Calculated properties

crystal & space group & case & method & remark & result & experiment \\
\hline
V2SSe2Te & P3m1 & - & HSE06 hybrid DFT & - & DOS near EF (about ±0.2 eV) 0.195 states/eV per atom; spin polarization near EF 55.86 %; maximum site-projected spin moment 1.756 μ_B & - \\
cubic Si4C3Ge & #215 & at a pressure of 1.5 GPa & LAK & - & DOS near EF (about ±0.2 eV) 0.100 states/eV per atom & - \\
hexagonal Li5Ni & #189 & lattice parameters set to Li5Pd values & DFT (PBEsol) & - & DOS near EF (about ±0.2 eV) 0.392 states/eV per atom & - \\
MnTe2 & P-3m1 & - & PBEsol+SOC & - & DOS near EF (about ±0.2 eV) 0.526 states/eV per atom; maximum site-projected spin moment 3.311 μ_B; largest single-atom μ_orb (magnitude) 0.075 μ_B & MnTe2 (cubic, Pa-3): ordered moment 5 μB (for Mn, 4.2 K) \\
YOsGe3 & I4mm & - & r2SCAN meta-GGA & - & DOS near EF (about ±0.2 eV) 0.337 states/eV per atom & - \\
monoclinic WTi4 & #12 & lattice parameters set to WMo4 values & vdW-DF2 & - & DOS near EF (about ±0.2 eV) 1.483 states/eV per atom & - \\
tetragonal ZrNbMo2Ge2 & #99 & - & TM & - & DOS near EF (about ±0.2 eV) 0.653 states/eV per atom & - \\
orthorhombic La2Ag3Si & #25 & - & AM05 & - & DOS near EF (about ±0.2 eV) 0.668 states/eV per atom & - \\
hexagonal Zr3RhAl3Sn2 & #189 & - & r2SCAN meta-GGA & - & DOS near EF (about ±0.2 eV) 0.800 states/eV per atom & - \\
cubic indium monotelluride & #225 & - & DFT-LDA & - & DOS near EF (about ±0.2 eV) 0.432 states/eV per atom; average Fermi velocity 10.73 10⁵ m/s & - \\
hexagonal cobalt(II) telluride & #194 & - & DFT-LDA & - & DOS near EF (about ±0.2 eV) 0.829 states/eV per atom; average Fermi velocity 3.535 10⁵ m/s & - \\
trigonal WTiSi2C4 & #156 & - & r2SCAN meta-GGA & doubtful: the average over energy may be far from the value at the Fermi level itself, and can even change the other way & DOS near EF (about ±0.2 eV) 0.283 states/eV per atom & - \\
tetragonal Ca2InGaN2 & #99 & at a pressure of 9 GPa & HSE06 hybrid DFT & - & DOS near EF (about ±0.2 eV) 0.103 states/eV per atom & - \\
cubic Ta3CrRu4 & #229 & - & PBEsol+SOC & - & DOS near EF (about ±0.2 eV) 0.732 states/eV per atom; maximum site-projected spin moment 2.920 μ_B; largest single-atom μ_orb (magnitude) 0.006 μ_B & - \\
Ta4AlW5 & P4/mmm & - & AM05 & - & DOS near EF (about ±0.2 eV) 0.735 states/eV per atom & - \\
Ti2WPd3Ge3 & Amm2 & - & HSE06 hybrid DFT & - & DOS near EF (about ±0.2 eV) 0.469 states/eV per atom & - \\